Calculated properties

formula  case  functional  remark  result
interstitial H in amorphous In-Ga-Mg oxide (In:Ga:Mg = 1:1:1)  mean over sites, Fermi level at the conduction band minimum, against ½H2  HSE06 (relaxed in HSE06)  a learned potential made the glass; not checked against measurements  formation energy at charge +1 -0.22 eV; defect formation energy for q = -1, with only the hydride counted at q = -1 0.77 eV
polar orthorhombic (Pca21) Hf0.5Zr0.5O2 with Ba on 3.12% of the cation sites and compensating vacancies on 1.56% of the O sites  (111) film at -3% biaxial strain, one quasi-random Zr16Hf15BaO63 cell, lowest unconstrained path found for polarization reversal in 32 formula units  HSE06 on r2SCAN+rVV10 geometries  not checked against measurements  polarization reversal barrier 23.9 meV per formula unit
H adatom on Ru(10-15) precovered with 11.8 B atoms per nm²  slab area 1.35 × 10⁻¹⁴ cm² per cell  rev-vdW-DF2  this method missed its lab check on clean surfaces  formation energy relative to H2(g) -0.60 eV; adsorption energy relative to that on the clean surface (positive = destabilized) 0.04 eV
*CH3N(CH2)CH2 → *CH3N(CH)CH2 + *H on NiAl(100) (Al-terminated)  -  optB88-vdW//rev-vdW-DF2  not checked against measurements  energy change of the surface reaction, each species adsorbed on its own -0.10 eV
amorphous SiO2 with 4.1 OH per nm²  band of the antisymmetric Si-O stretch of O bonded to two Si (one mode per cell) at the reacting site after the step O-H* + SiMe3(NC4H8) → O-SiMe2(NC4H8)* + CH4, 1.5 nm² cell  rev-vdW-DF2  not checked against measurements; one small patch, and a learned potential made the glass; the product may have lower forms  IR band intensity per simulation cell (electric field along the surface normal) 240 km/mol
substitutional P at a Si dangling-bond site with two C and one N back bonds near the nitrided SiO2/4H-SiC(11-20) interface  0.7 Å on the 4H-SiC side of interface 1  HSE06  one site in one model; one charge is only metastable; this method missed its lab check  ε(+2/+1) − E_VBM, 4H-SiC -0.29 eV; ε(0/-1) − E_VBM, 4H-SiC 4.18 eV; ε(0/-2) − E_VBM, 4H-SiC 3.94 eV; ε(-1/-2) − E_VBM, 4H-SiC 3.70 eV
bare, unpassivated amorphous Al2O3  C atom (bonded to 3 H and N; one of 2 alike) of intact adsorbed SiMe3(NMe2), adsorbate coverage of 0.90 per nm²  r2SCAN+rVV10  one small patch, and a learned potential made the glass; at best metastable, as a reacted form is lower  bond length d(C-H) 1.09 Å; bond length d(C-N) 1.49 Å; height above the topmost non-hydrogen atom of the adsorbate-free surface 2.3 Å
amorphous In-Ga-Zn-O (In:Ga:Zn = 5:1:3)  O atom (bonded to 2 In and 2 Zn; 3.79 Å from the defect) at an O vacancy holding two H (charge 0; as two H on metals; the missing O was bonded to 2 In and 2 Zn; nearest metals In at 2.1 Å, Zn at 2.3 Å, In at 2.4 Å, Zn at 2.6 Å and Zn at 3.7 Å)  LAK on r2SCAN geometries  such values missed their lab check; a learned potential made the glass  NQCC C_Q for ¹⁷O -1.59 MHz
gaseous CHF2CH2  name: 2,2-difluoroethyl radical  binary-encounter-Bethe (BEB) theory on G0W0 levels//ωB97X-D3(BJ)  not checked against measurements  electron-impact total ionization cross section (TICS) at 12 eV 0.0931 Å²; electron-impact total ionization cross section (TICS) at 15 eV 0.329 Å²; electron-impact total ionization cross section (TICS) at 20 eV 1.37 Å²; electron-impact total ionization cross section (TICS) at 30 eV 3.56 Å²; electron-impact total ionization cross section (TICS) at 50 eV 5.84 Å²; electron-impact total ionization cross section (TICS) at 70 eV 6.68 Å²
amorphous-phase LaAlO3  one He atom, at one cell's lowest site, centred 2.56 Å from the nearest atom of the undisturbed glass, closest contacts He to O 2.62 Å and He to O 2.62 Å  rev-vdW-DF2 on r2SCAN+rVV10 geometries  not checked against measurements; a learned potential made the glass  solution energy (relative to the free gas, negative if bound) 0.22 eV
MoO2I2 on Mo(321) with 7.2 preadsorbed CH3 per nm²  slab area 1.11 × 10⁻¹⁴ cm² per cell  r2SCAN+rVV10//rev-vdW-DF2  the same calculation in rev-vdW-DF2 missed its lab check on clean surfaces; the layer rearranges into a higher form than its reference, and a lower one may exist; it may split as it lands; the search may have missed a lower arrangement of the layer  adsorption energy relative to that on the clean surface (positive = destabilized) 3.60 eV
amorphous indium gallium oxide with an atomic In:Ga ratio of 2:1  O atom (bonded to 1 In and 2 Ga at 1.84 to 2.13 Å), defect-free, melt-quenched sample 6  r²SCAN  such values missed their lab check; a learned potential made the glass  NQCC C_Q for ¹⁷O 5.86 MHz; η (EFG) 0.13